DFT results

r²SCAN on HSE06 geometries gives the (Mg_{Zn}–Li_{Zn}) defect complex in indium gallium zinc oxide (space group P2/m, No. 10) (Ga and Zn ordered in rows, charge +1, spin 1, about Cs symmetry, nucleus: O with 1 Li at 1.92 Å and 3 In at 2.14 to 2.15 Å, 2.84 Å from the atom with the most spin) (remark: in a test radical the isotropic part was over 25% off the all-electron value) an isotropic ¹⁷O hyperfine coupling a of -8.22 MHz and an axial ¹⁷O hyperfine coupling b (A∥ = a + 2b) of 4.54 MHz.
harmonic transition-state theory on RPBE//rev-vdW-DF2 predicts that the reaction Cu(Me-amd)* + H* → Cu* + HMe-amd* on Al/Cu-terminated η2-CuAl(001) (axes b < c < a) (HMe-amd: N,N'-dimethylacetamidine, Me-amd: N,N'-dimethylacetamidinate) (remark: the saddle is only one stage's, and another may be higher; DFT didn't follow the whole path) has a log10 of the forward rate constant in s⁻¹ (200 °C, per site at unit coverages) of -3.6, a log10 of the forward rate constant in s⁻¹ (300 °C, per site at unit coverages) of -0.8, a log10 of the forward rate constant in s⁻¹ (400 °C, per site at unit coverages) of 1.1 and a log10 of the backward rate constant in s⁻¹ (300 °C, per site at unit coverages) of 2.4.